Calculated properties

Q: What does r2SCAN on r2SCAN+rVV10 geometries give for a substrate-free ZrO2 film with a thickness of 6 cation layers, cut parallel to the (100) plane of the polar Pca21 crystal (polar axis [001], bare (1×2) slab, 2 In on Zr sites and 1 oxygen vacancy per 51 Å², dopants in the topmost cation layer) (remark: not checked against measurements; the doped film is only metastable)?
A: The In incorporation energy per In (bixbyite In2O3 in, monoclinic ZrO2 out) is 0.295 eV per In and the doping-induced change in the vacuum level difference (dopant-side surface minus opposite surface) is -0.02 eV.